Calculated properties

Formula & Symmetry & Functional & Remark & Theoretical E$_{g}$ [eV] \\
\hline
rhombohedral Zn$_{17}$Tm$_{2}$ & R-3m, #166 & DFT (r2SCAN) & 4f levels left out & 0.00 \\